DFT results

According to rVV10, ordered WS0.75Se1.25 in P3m1 (-1.2% isotropic strain within the (0001) plane) has an E(ε) − E(0) of 4.307 meV per atom and a direction-averaged in-plane stress σip (positive for tension) of -2.887 GPa. At the hybrid DFT (HSE06) level, Si7C in Amm2 (+3.38% [100]/[001] shear strain) shows an E(ε) − E(0) of 5.495 meV per atom and a shear stress σs of 2.994 GPa. At the PET-OMat-S (machine-learned potential) level, CaMg2P2 in P-3m1 (-2.4% uniaxial strain along [0001]) shows an E(ε) − E(0) of 3.390 meV per atom and a uniaxial stress σ (positive in tension) of -2.040 GPa. According to B3LYP+SOC, Sn2Cd2AsSb3 in C2 (+3% strain along [100], no Poisson relaxation) has an E(ε) − E(0) of 6.293 meV per atom and a uniaxial stress σ (positive in tension) of 1.875 GPa. At the PET-MAD-S 1.6 (machine-learned potential) level, AgInTe2O8 in C2/m (+3% biaxial strain in the (001) plane) (remark: doubtful: it relaxed to a cell whose proportions differ from the given one's by over 8%) shows an E(ε) − E(0) of 7.404 meV per atom and a direction-averaged in-plane stress σip (positive for tension) of 2.518 GPa. At the EAM (force field) level, L12 TiAl3 in Pm-3m (+1% biaxial strain in the (001) plane, other dimensions held) shows an E(ε) − E(0) of 2.715 meV per atom and a direction-averaged in-plane stress σip (positive for tension) of 2.531 GPa. According to DFT (PBEsol), Zn2HgMgTe4 in P3m1 (-3% isotropic strain within the (0001) plane) has an E(ε) − E(0) of 14.57 meV per atom and a direction-averaged in-plane stress σip (positive for tension) of -2.606 GPa. At the DFT (r2SCAN) level, 3C-SiC in F-43m (+3% biaxial strain in the (111) plane) shows an E(ε) − E(0) of 33.44 meV per atom and a direction-averaged in-plane stress σip (positive for tension) of 16.26 GPa.